Simulation summary

Calculations on Li5H4F (space group R-3m) with HSE06 hybrid DFT yield a calculated Eg of 4.71 eV.
With HISS, we obtain for In7N2P5 (space group R3m, rhombohedral) a calculated Eg of 0.00 eV.